DFT results

r²SCAN+rVV10 gives Li5PO in C2/m an E_f of -1.28 eV atom⁻¹.